La2In3 in Fdd2 / r2SCAN / worst-axis resistivity scaling figure of merit ρ0 × λ 49.1 ×10⁻¹⁶ Ω m²
CuC5NH5Cl3 in P-1 / r²SCAN+rVV10 / 44 component of the elastic stiffness tensor in Voigt notation 20.9 GPa / 55 component of the elastic stiffness tensor in Voigt notation 8.4 GPa / 66 component of the elastic stiffness tensor in Voigt notation 15.1 GPa / 14 component of the elastic stiffness tensor in Voigt notation -3.3 GPa / 15 component of the elastic stiffness tensor in Voigt notation -2.0 GPa / 16 component of the elastic stiffness tensor in Voigt notation 4.0 GPa
BaAm(PO4)2 in C2/c, no. 15 / r2SCAN / average net Bader charge per Ba atom 1.73 e / average net Bader charge per Am atom 2.51 e / average net Bader charge per P atom 3.87 e / average net Bader charge per O atom -1.50 e
YMn4Ga8 in I4/mmm, no. 139 / r2SCAN / average net Bader charge per Y atom 1.63 e / average net Bader charge per Mn atom 0.20 e / average net Bader charge per Ga atom -0.30 e
MnPt2Ag in P4/mmm, no. 123 / r2SCAN / total magnetic moment per atom 0.00 μB per atom
Ti2TaB in Cmcm, no. 63 / r2SCAN / spectral reflectance R(λ) at 450 nm 49 % / spectral reflectance R(λ) at 550 nm 56 % / spectral reflectance R(λ) at 633 nm 57 % / spectral reflectance R(λ) at 650 nm 57 %
BaTaH7 in P2_1, no. 4 / r2SCAN / bulk modulus (K) 28.8 GPa
Fr2NbOCl5 in I4mm / r²SCAN+rVV10 shifted to the HSE06 gap / refractive index n (λ → ∞) 1.82 / electronic dielectric constant 3.30 / n(589 nm) 1.86 / Δn(λ → ∞) 0.025 / birefringence at 589 nm 0.044 / Vd 24
Pd6InGa in P4/mmm / r2SCAN / ΔHf -0.46 eV atom⁻¹
Ca5Ni3 in I4/mcm, no. 140 / r2SCAN / electronic density of states at the Fermi level N(EF) 0.61 per eV per atom
Sr2GeAsN in P2_1/m, no. 11 / r2SCAN / Ge 4s orbital occupancy per atom 1.5 / mean energy of the filled germanium 4s states measured from the valence band edge -8.30 eV / Ge 4p orbital occupancy per atom 2.4 / mean energy of the filled germanium 4p states measured from the valence band edge -3.58 eV / As 4s orbital occupancy per atom 1.7 / mean energy of the filled arsenic 4s states measured from the valence band edge -10.76 eV
Sr2CaBi2 in P-3m1, no. 164 / r²SCAN + spin-orbit coupling / SOC-corrected r2SCAN band gap 0.40 eV